| crystal | space group | system | functional | remark | work function [eV] |
|---|---|---|---|---|---|
| Hf3Te2 | I4/mmm | sheet, 3 layers | vdW-DF3-opt2 | - | 4.25 |
| LaNi₄Si₂(101) surface | I4/mcm | t_film = 5.1 Å | PBEsol | - | 3.55 |
| Ru₃CoAl₄ | - | (100)-oriented film, ≈8-Å-thick layer, film plane {110} in the underlying cubic frame, outermost Al exchanged for Ni | HSE06 | doubtful | 4.33 |
| Hf₃Au₅(110) surface | P4/mmm | t_film = 12.4 Å | TM | - | 4.49 |
| In₂BiTe(001) surface | Cmcm | t_film = 12.3 Å | PBEsol | - | 4.08 |
| Ge₄C | - | (112̄0)-oriented film, ≈7-Å-thick layer, film plane {110} in the underlying cubic frame, outermost Ge exchanged for Sn | HSE06 | - | 4.41 |
| Hf2Sb | I4/mmm | (001) surface, 4.7 Å film | r2SCAN | - | 3.53 |
| Sr₂FeAuO₆(112̄0) surface | R3̄ | t_film = 8.4 Å | r2SCAN | not the ground state | 5.77 |
| InGeTe₃(010) surface | P2₁/m | t_film = 4.2 Å | WC | - | 5.03 |
| RuRh₂NiAl₄(110) surface | P4mm | t_film = 6.3 Å | HSE06 | - | 4.77 |
| Al | - | (0001)-oriented film, ≈14-Å-thick layer | PBEsol | - | 4.07 |
| Sc₅SnBi₄(001) surface | I4/m | t_film = 8.9 Å | r²SCAN+D3(BJ)+SOC | - | 4.37 |
| NiCuS₄ | - | 2D sheet | HSE06 | - | 5.26 |
| ZrTa₂NbN₄(112̄0) surface | P6̄m2 | t_film = 6.0 Å | r2SCAN | - | 3.90 |
| Y₃PtPd₂Sn₃(101̄0) surface | P6̄2m | t_film = 12.9 Å | PBEsol | - | 3.31 |
| NpAs₂(100) surface | P4/nmm | t_film = 3.9 Å | LDA | - | 4.67 |